First-principles data

HSE06 on r2SCAN geometries predicts that an O atom (bonded to 1 In, 1 Ga and 1 Zn; 3.00 Å from the defect) at an O vacancy (charge +2; the missing O was bonded to 1 In, 1 Ga and 1 Zn; nearest metals Zn at 2.2 Å, Ga at 3.0 Å, Zn at 3.4 Å, In at 3.4 Å and Zn at 3.4 Å) in amorphous InGaZnO4 of low density (5.24 g/cm³) (remark: such values missed their lab check; a learned potential made the glass; the structure isn't a minimum in HSE06; includes a lasting rearrangement of the glass) has a quadrupole coupling C_Q of ¹⁷O of 6.43 MHz.
r2SCAN ΔSCF predicts that the (V_Al–Ge_Al) defect complex in wurtzite aluminum nitride (charge -2, atom: N with 3 Al at 1.79 Å, 2.1 Å from the defect) (remark: such values missed their lab check) has a core-level N 1s binding-energy shift (relative to the perfect crystal) of -2.61 eV, an initial-state part of the N 1s shift (relative to the perfect crystal) of -2.53 eV and a final-state (screening) part of the N 1s shift (relative to the perfect crystal) of -0.08 eV.
HSE06 predicts that the N_O defect in a-In-Ga-Zn-O with a cation ratio of In:Ga:Zn = 1:3:2 (fourfold O site in the pristine host, with Ga at 1.89 Å and Zn at 1.99, 1.99 and 2.00 Å) (remark: a learned potential made the glass; not checked against measurements, and a related check on crystals missed; the RPA puts such levels lower in energy; one site in one model) has a transition level below conduction band (+1/-1) of 0.93 eV.
HSE06 on r2SCAN geometries predicts that a Zn atom (bonded to 3 O; 3.84 Å from the defect) at an O vacancy (charge +2; the missing O was bonded to 1 In, 1 Ga and 1 Zn; nearest metals In at 2.3 Å, Zn at 2.5 Å, Ga at 2.7 Å, In at 3.4 Å and In at 3.5 Å) in amorphous In-Ga-Zn oxide (In:Ga:Zn = 1:1:4) (remark: such values missed their lab check; a learned potential made the glass) has a quadrupole coupling C_Q of ⁶⁷Zn of 53.3 MHz.
ωB97M-V/SMD//B3LYP-D4 predicts that the Si–Br bond-breaking reaction of SiH2(SiH3)–Br, a cluster model for Si following halogen-based etching, with HF2⁻(aq) (3 extra explicit H2O, [etchant] = 1 M, associative pathway) (remark: this method missed its lab check; no saddle was found, so a constrained structure stands in for it) has an electronic energy of the first transition state relative to the separated reactants (Si-F forms) of -23.1 kJ/mol.
PBE0-D3(BJ)//ωB97X-D3(BJ) predicts that gas-phase CFI fragmenting into CF and atomic iodine (remark: not checked against measurements) has a bond dissociation energy at 0 K of 2.03 eV.
PBEsol (partly with r2SCAN force constants) + T-matrix and Boltzmann transport gives the W_B defect in BN (boron nitride) (space group F-43m) (charge state q = 0, spin S = 1/2, defect density 1×10²⁰ cm⁻³) (remark: the same calculation in r2SCAN missed its lab check; leaves out scattering by the defect's spin or reorientation; from a small supercell, whose images affect the defect strongly; the force constants are rough; sensitive to a small gap between the defect's levels) a mean phonon-defect scattering rate from the mass change alone (3 THz) of 10 ns⁻¹, a mean phonon-defect scattering rate from the mass change alone (4 THz) of 93 ns⁻¹, a mean phonon-defect scattering rate from the mass change alone (6 THz) of 480 ns⁻¹, a mean phonon-defect scattering rate from the mass change alone (8 THz) of 110 ns⁻¹, a mean phonon-defect scattering rate from the mass change alone (12 THz) of 53 ns⁻¹ and a mean phonon-defect scattering rate from the mass change alone (16 THz) of 58 ns⁻¹.
r2SCAN + defect scattering theory gives the Ca_Nb defect in Nb (niobium metal) (space group Im-3m) a residual resistivity in the dilute limit of 5.30 μΩ cm per at.%.
ωB97M-V//r2SCAN+rVV10 predicts that bis(tert-butylimido)bis(dimethylamido)molybdenum adsorbed on a full inhibitor layer of acetic acid (bound by AcOH + NH2* → C2H3O2* + NH3; 4.3 per nm²), less one molecule per cell, on amorphous Si3N4 with 4.3×10¹⁴ cm⁻² NH2 and 4.3×10¹⁴ cm⁻² NH (1.16 nm² surface unit cell) (remark: not checked against measurements; one patch of a glass that a learned potential made; the slab has a lower form) has a molecular adsorption energy (negative if bound) of -1.11 eV.
r2SCAN with HSE06 band edges gives the H_O defect in rhombohedral BTO (remark: a further charge may be stable; this method missed its lab check) an only stable charge of 1 e.
RPBE//rev-vdW-DF2 gives HMe-amd adsorbed on Si-terminated NiSi2(111) (HMe-amd: N,N'-dimethylacetamidine) (remark: the same calculation in rev-vdW-DF2 missed its lab check) an adsorption energy (negative if bound) of -0.43 eV and a formation energy (against CH4(g), NH3(g) and H2(g)) of 4.89 eV.
scalar-relativistic Hartree-Fock gives an isolated system of one neutral carbon atom and one neutral lead atom (lowest-energy electronic solution found, vs. two non-interacting atoms) (remark: not checked against measurements; lacks spin-orbit coupling, which matters here) an interaction energy (0.8 Å apart) of 161.8 eV, an interaction energy (0.9 Å apart) of 100.8 eV, an interaction energy (1 Å apart) of 64.16 eV, an interaction energy (1.1 Å apart) of 41.30 eV, an interaction energy (1.2 Å apart) of 26.68 eV and an interaction energy (1.3 Å apart) of 17.22 eV.
HSE06-D3(BJ)//r2SCAN+rVV10 predicts that AsH3 adsorbed on H/Si(100)-(2×1) at one H per dimer atom (1.18 nm² surface unit cell) (remark: not checked against measurements) has a molecular adsorption energy (negative if bound) of -0.33 eV.
r2SCAN+rVV10 gives tetragonal (P42/nmc) Hf0.5Zr0.5O2 with In on 12.5% of the cation sites and compensating vacancies on 3.12% of the O sites (stress-free, one quasi-random Hf14Zr14In4O62 cell) (remark: the cell is held, and may deform if free) an effective polar phonon frequency of 181 cm-1.
DD-RSH-CAM gives the Ru_Ge defect in alpha-germanium monoselenide (space group Pnma) (remark: a further charge may be stable) a highest stable charge of 0.00 e.
transition-state theory on r2SCAN+rVV10 predicts that the reaction Ti(NMe2)4 → C8H23N4Ti* + H* (by C-H scission; Ti(NMe2)4 = tetrakis(dimethylamido)titanium) at a full inhibitor layer of (dimethylamino)trimethylsilane (bound by SiMe3(NMe2) → SiC5H14N* + ½ H2; 1.9 per nm²) on clean (0001) facet of Ru (1.57 nm² supercell, gas pressure 10 Pa) (remark: not checked against measurements; the inhibitors move aside, over an unknown barrier; with estimated vibrations) has a Arrhenius activation energy of the reaction from the adsorbed state (250 °C) of 1.05 eV, a log10 of the prefactor of the reaction from the adsorbed state in s⁻¹ (250 °C) of 8.1, a log10 of the rate constant of the reaction from the adsorbed state in s⁻¹ (250 °C) of -2.0, a log10 of the reverse rate constant in s⁻¹ (250 °C) of 7.4 and a log10 of the reaction probability per collision (250 °C) of -15.3.
HSE06 predicts that interstitial C in 3C-SiC (space group F-43m) (3C polytype, charge +1, spin 1/2, about D2 symmetry, nucleus: C with 1 C at 1.31 Å and 2 Si at 1.83 Å, part of the defect and with the most spin, mean of 2 alike) has a principal ¹³C hyperfine value (smallest in size) of -17.1 MHz, a principal ¹³C hyperfine value (middle in size) of -26.4 MHz, a principal ¹³C hyperfine value (largest in size) of 96.9 MHz and a core-polarization part of the isotropic ¹³C hyperfine coupling of -40.9 MHz.
r2SCAN+rVV10 gives vacancy-compensated Y-doped Pca2₁ Hf0.5Zr0.5O2, Y on 6.25% of cation sites and vacancies on 1.56% of O sites (Hf15Zr15Y2O63 SQS (one configuration), (001) film strained biaxially by 0%, collective polarization reversal, o-t-o path) (remark: not checked against measurements) a switching barrier of 47.5 meV per formula unit, an energy of the reversed state relative to the start, with the dopants left in place of 16.5 meV per formula unit and a spontaneous polarization (half the charge switched along c) of 48.6 μC/cm².
RPBE//rev-vdW-DF2 predicts that SiBr3* → SiBr2* + Br* on Mo(110) (remark: the saddle is mainly another motion than the bond's breaking; further bonds break past the saddle) has an activation barrier from the adsorbed reactant of 0.06 eV.
DD-PBE0 on HSE06 geometries gives the (P_Si–Ge_Si) defect complex in quartz (silicon dioxide) (space group P3221) (charge 0, spin 1/2, about C1 symmetry, nucleus: Ge with 4 O at 1.78 to 2.12 Å, part of the defect and with the most spin) (remark: this charge is never the stable one) a quadrupole coupling eQVzz/h of ⁷³Ge of 43.5 MHz and a net spin on the atom (in its Voronoi cell) of 0.511 electrons.
ωB97M-V//ωB97X-D3(BJ) gives gaseous SiH2ClBr (name: bromochlorosilane) a Si 3p share of the extra electron's orbital in the relaxed anion of 44 %, a Br 4p share of the extra electron's orbital in the relaxed anion of 19 %, a Si 3s share of the extra electron's orbital in the relaxed anion of 18 %, a Cl 3p share of the extra electron's orbital in the relaxed anion of 14 % and a root-mean-square radius of the extra electron's orbital in the relaxed anion of 2.1 Å.
r²SCAN predicts that an O atom (bonded to 4 In; 3.43 Å from the defect) at an O vacancy (charge +2; the missing O was bonded to 2 In and 1 Ga; nearest metals In at 2.5 Å, In at 2.6 Å, Ga at 2.9 Å, Ga at 3.1 Å and In at 3.5 Å) in amorphous In-Ga-O with In:Ga = 3:1 (remark: not checked against measurements; a learned potential made the glass; without the cell's charged background, about 0.2 eV higher per unit of positive charge; with the core hole its sign may differ) has an initial-state O 1s binding-energy shift (relative to its element's mean in the defect-free film) of 0.30 eV and an initial-state O 1s binding-energy shift (relative to the same atom without the defect) of 0.06 eV.
HISS gives an O vacancy with added S near the interface of amorphous Al2O3 on amorphous InGaZnO4 (1.2 Å into the amorphous Al2O3 from interface 1) (remark: one site in one model; shallow levels aren't counted) a stable charge with the Fermi level at the VBM of amorphous InGaZnO4 of 2 e and a stable charge with the Fermi level at the CBM of amorphous InGaZnO4 of 0.00 e.
B2GP-PLYP-D3(BJ)//ωB97X-D3(BJ) predicts that gaseous V(NH2) (name: amidovanadium) (remark: the triplet is spin-contaminated, so the true gap may differ much) has an electronic energy of the triplet relative to the quintet of 0.48 eV.
HISS gives C_i near the SiO2/4H-SiC(11-20) interface (0.9 Å into the 4H-SiC from interface 1, bonded to 1 C + 2 Si at charge +2, bonded to 1 C + 3 Si at charge -2) (remark: one site in one model; shallow levels aren't counted; a lower state of another sort isn't counted; the defect moves or rebonds away from this site) a stable charge with the Fermi level at the VBM of 4H-SiC of 2 e and a stable charge with the Fermi level at the CBM of 4H-SiC of 0.00 e.
rev-vdW-DF2//r2SCAN+rVV10 predicts that HfCp(NMe2)3 adsorbed on chlorinated rutile TiO2(110), with 2.6 terminal Cl and 2.6 bridging Cl per nm² (coverage 0.87 per nm², intact) (remark: not checked against measurements; the gap nearly closes, so it's sensitive to the cell and method; depends on the slab's thickness) has an adsorption energy (negative if bound) of -1.19 eV.
r2SCAN on r2SCAN+rVV10 geometries predicts that a surface W atom (bonded to H and 10 W; level with the adsorbate-free surface's top heavy atom; one of 3 alike) beside reacted H2 (split into 2 × H (on W)) on uncovered (110) face of tungsten (coverage 0.88 × 10¹⁴ cm⁻²) (remark: other products may be lower) has a Bader charge of W (ground state) of 0.09 e, a Bader charge of W (with the core hole, counting its charge) of -0.49 e and a range of the initial-state W 4f7/2 shifts over the like atoms (highest less lowest) of 0.05 eV.
ωB97M-V//r2SCAN+rVV10 gives the reaction In* + 3 F* + CH3OH(g) → In vacancy + InF2(OCH3)(g) + HF(g) at a top In atom (originally bonded to 6 F) on InF3(01-12) slab (surface unit cell of 1.17 nm²) (remark: r2SCAN+rVV10 missed its lab check on which materials etch) an overall reaction energy per atom removed of 5.19 eV.
PBEsol + dilute-defect thermodynamics predicts that NiSi (nickel monosilicide) (space group Pnma) (Ni-rich by 0.2 at.%) (remark: the same calculation in r2SCAN missed its lab check on diffusion in compounds; a lower path may exist) has an effective activation energy at 300 °C of diffusion by the Ni vacancy, formation plus migration (along b) of 4.20 eV and an effective activation energy at 300 °C of diffusion by the Si antisite-vacancy pair, formation plus migration (along b) of 8.08 eV.
HSE06 predicts that w-GaN:Sc with Sc at 50% of cation sites, filling adjacent (0001) cation layers successively (σ = 0, Ga24Sc24N48 supercell) (remark: not checked against measurements) has an electromechanical coupling kt² of 5.0 %.
B2GP-PLYP-D3(BJ)//ωB97X-D3(BJ) gives the gas-phase dissociation Te(NMe2)(OH) → Te(NMe2) + OH (remark: not checked against measurements) a bond dissociation energy at 0 K of 2.67 eV.
harmonic transition-state theory on RPBE//rev-vdW-DF2 predicts that the surface step Ni(PF3)(ads) → Ni(ads) + PF3(ads) on NiAl(110) with mixed Al/Ni termination (remark: an earlier saddle may be higher; the saddle is mainly another motion than the bond's breaking) has a log10 of the forward rate constant in s⁻¹ (200 °C) of 1.3, a log10 of the forward rate constant in s⁻¹ (300 °C) of 3.2, a log10 of the forward rate constant in s⁻¹ (400 °C) of 4.5 and a log10 of the backward rate constant in s⁻¹ (300 °C, per site at unit coverages) of 7.7.